DFT results

According to LDA, Li2AgSn in Fm-3m has a density of states within about 0.2 eV of the Fermi energy of 0.271 states/eV per atom and an average Fermi velocity of 11.14 10⁵ m/s.